Computed values

tungstenite (tungsten disulfide) in P6₃/mmc, interstitial H (Hᵢ), 2H polytype, at the measured lattice, charge +1, D3h symmetry
functional: r²SCAN
mean distance from H to 3 W neighbours (for the defect's H): 1.849 Å
net spin moment: 0 μB